DFT results

| crystal | system | functional | remark | E_seg at the most favorable segregation site, relative to a substitutional site in bulk Ru (negative if bound) [eV] |
|---|---|---|---|---|
| F at the hcp Ru Σ13 (31-40)[0001] symmetric tilt boundary | solute coverage of one atom per 0.83 nm² | RPBE | the same calculation in r2SCAN missed its lab check | -1.80 |